First-principles data

## HfNiGe2 in Pmn21, +1.5% (100) biaxial strain
PET-OMAD-S (machine-learned potential) results
energy relative to the unstrained cell: 3.641 meV/atom
mean in-plane stress, positive in tension: 2.404 GPa

## YFeGa in P4/nmm, -1% (110) biaxial strain
PET-OMAD-S (machine-learned potential) results
energy relative to the unstrained cell: 2.062 meV/atom
mean in-plane stress, positive in tension: -1.834 GPa